Computed values

1. (0001) surface of β-Si₃N₄ bearing 6.0 NH₂ and 6.0 NH per square nanometer, band of the antisymmetric Si-N stretch of NH2 bonded to two Si (one mode per cell) at the reacting site after the step N-H* + MoF6 → N-MoF5* + HF, 1.5 nm² cell: r2SCAN+rVV10 (remark: not checked against measurements; other bonds also changed, which the equation doesn't show; the product may have lower forms; less sure, as it couples to atoms that were held) infrared intensity (per cell, field normal to the surface) 3.1 km/mol
2. otherwise hydrogen-terminated Si(110) surface, band of the bend of SiH bonded to three Si (8 modes per cell) beside the reacting site before the step BCl3(g) → BCl2* + Cl* (at two bonded surface atoms (bare Si and bare Si)), 1.3 nm² cell: PBEsol (remark: not checked against measurements) infrared intensity (per cell, field normal to the surface) 3.2 km/mol
3. bare molybdenum (110) substrate, band of the in-plane vibration of H bonded to three Mo (mixed with the up-and-down vibration of H bonded to three Mo; 4 modes per cell) at the reacting site after the step H2 → H* + H* (H2 dissociates at a bond to H), 1.1 nm² cell: PBEsol (remark: not checked against measurements; the product may have lower forms) infrared intensity (per cell, field normal to the surface) 0.8 km/mol
4. bare aluminum (111) substrate, band of the Al-Cl stretch of Cl bonded to Al and Mo (mixed with the antisymmetric Mo-Cl stretch of Cl bonded to Al and Mo; Al-Mo stretch of Mo bonded to four Al and four Cl; 3 modes per cell) at the reacting site before the step MoCl4* → MoCl3* + Cl* (earlier: MoCl5 dissociates at its bond to Cl), 1.1 nm² cell: rev-vdW-DF2 (remark: not checked against measurements) infrared intensity (per cell, field normal to the surface) 11 km/mol
5. bare rhodium (111) substrate, band of the antisymmetric Ti-Cl stretch of Cl bonded to Rh and Ti (one mode per cell) at the reacting site after the step TiCl4 → TiCl3* + Cl*, 1.0 nm² cell: rev-vdW-DF2 (remark: not checked against measurements; the product may have lower forms) infrared intensity (per cell, field normal to the surface) 0.4 km/mol
6. Q³ α-cristobalite SiO₂(101) surface (4.9 SiOH nm⁻²), band of the Ru-C stretch of CH2 bonded to C and Ru (mixed with the skeletal bend at C bonded to three C and Ru; 2 modes per cell) at the reacting site after the step O-H* + Ru(EtCp)(dmpd) → O-Ru(dmpd)* + EtCpH (dmpd = 2,4-dimethylpentadienyl), 1.6 nm² cell: PBEsol (remark: not checked against measurements; the product may have lower forms; rough, from few k-points) infrared intensity (per cell, summed over both in-plane directions) 3.5 km/mol
7. bare ruthenium (0001) substrate, band of the skeletal bend at C bonded to O, two Ru and W (mixed with the skeletal bend at C bonded to O and W; skeletal bend at W bonded to five C and four Ru; the highest in wavenumber of 3 such; one mode per cell) at the reacting site before the step W(CO)5* → W(CO)4* + CO* (earlier: W(CO)6 dissociates at its bond to CO), 1.0 nm² cell: r2SCAN+rVV10 (remark: not checked against measurements) infrared intensity (per cell, field normal to the surface) 17 km/mol
8. bare platinum (111) substrate, band of the Mo-O stretch of O bonded to Mo (one mode per cell) at the reacting site after the step MoO2Cl2 → MoO2Cl* + Cl*, 1.1 nm² cell: PBEsol (remark: not checked against measurements; the product may have lower forms) infrared intensity (per cell, field normal to the surface) 19 km/mol
9. bare iridium (111) substrate, band of the skeletal bend at CH bonded to two C and Ir (mixed with the bend of CH bonded to two C and Ir; skeletal bend at Ir bonded to two C and 9 Ir; the highest in wavenumber of 4 such; 2 modes per cell) at the reacting site after the step RuCp2 → Ru(C5H5)* + C5H5*, 1.0 nm² cell: r2SCAN+rVV10 (remark: not checked against measurements; the product may have lower forms) infrared intensity (per cell, field normal to the surface) 0.0 km/mol
10. p(2×2) buckled-dimer reconstruction of clean Ge(100), band of the Ge-O stretch of O bonded to Ge and Mo (one mode per cell) at the reacting site after the step MoO2Cl2 → MoO2Cl* + Cl*, 1.3 nm² cell: PBEsol (remark: not checked against measurements; the product may have lower forms) infrared intensity (per cell, field normal to the surface) 4.9 km/mol
11. hydroxylated m-HfO₂(1̄11) with 2.3 terminal and 2.3 bridging OH groups per nm², band of the Mo-O stretch of O bonded to Mo (one mode per cell) at the reacting site before the step O-MoF5* + H2O → O-MoF4(OH)* + HF (earlier: MoF6 binds at O-H and loses F as HF), 1.3 nm² cell: r2SCAN+rVV10 (remark: not checked against measurements; other bonds also changed, which the equation doesn't show) infrared intensity (per cell, field normal to the surface) 14 km/mol
12. ZrO₂(001) (monoclinic, hydroxylated, 7.5 bridging OH/nm²), band of the bend of OH bonded to two Zr (the 3rd highest in wavenumber of 4 such; 3 modes per cell) at the reacting site after the step O-H* + MoO2Cl2 → O-MoO2Cl* + HCl, 1.1 nm² cell: r2SCAN+rVV10 (remark: not checked against measurements; the product may have lower forms) infrared intensity (per cell, field normal to the surface) 27 km/mol
13. Si₀.₂₅Ge₀.₇₅(001) slab with 2×1 reconstruction and H passivation of the remaining surface sites, band of the antisymmetric deformation of SiH3 bonded to Si (4 modes per cell) at the reacting site after the step Si2H6(g) → SiH3* + SiH3* (at the two atoms of one dimer (bare Si and bare Si)), 2.5 nm² cell: r2SCAN+rVV10 (remark: not checked against measurements; the product may have lower forms) infrared intensity (per cell, field normal to the surface) 4.5 km/mol
14. hydroxylated α-Al₂O₃(0001) surface with 15.3 bridging OH groups per nm², band of the Al-O stretch of OH bonded to two Al (2 modes per cell) at the reacting site after the step O-H* + Si(nPr)Cl3 → O-Si(nPr)Cl2* + HCl, 1.4 nm² cell: PBEsol (remark: not checked against measurements; the product may have lower forms; less sure, as it couples to atoms that were held; rough, from few k-points) infrared intensity (per cell, summed over both in-plane directions) 91 km/mol
15. hydroxylated anatase TiO₂(001), with 4.7 terminal OH per nm², band of the bend of OH bonded to Ti (mixed with the torsion of OH bonded to Ti; the highest in wavenumber of 4 such; 2 modes per cell), 1.3 nm² cell: r2SCAN+rVV10 (remark: not checked against measurements; the real surface's full reconstruction is left out) infrared intensity (per cell, field normal to the surface) 99 km/mol
16. hydroxylated bixbyite In₂O₃(111) slab carrying 3.4 bridge-bonded OH per nm², band of the bend of OH bonded to Hf and In (mixed with the Hf-O stretch of OH bonded to Hf and In; the lower in wavenumber of 2 such; one mode per cell) at the reacting site after the step O-H* + HfCl4 → O-HfCl3* + HCl, 1.8 nm² cell: PBEsol (remark: not checked against measurements; the product may have lower forms) infrared intensity (per cell, field normal to the surface) 0.2 km/mol
17. amorphous InGaZnO₄ with a surface OH density of 6.9 nm⁻², band of the O-H stretch of hydrogen-bonded OH bonded to two Zn (one mode per cell) at the reacting site before the step O-SiH2(NEt2)* + H2O → O-SiH2(OH)* + HNEt2 (earlier: SiH2(NEt2)2 binds at O-H and loses NEt2 as HNEt2), 1.2 nm² cell: rev-vdW-DF2 (remark: not checked against measurements; one small patch, and a learned potential made the glass) infrared intensity (per cell, field normal to the surface) 16 km/mol